Calculated properties

When cubic SrCaTi2O6 (Fm-3m) is calculated with LDA (remark: doubtful: it includes the strain energy of another functional's geometry), the mixing energy relative to SrTiO3 and CaTiO3 in the Pm-3m structure is 2.371 meV atom⁻¹.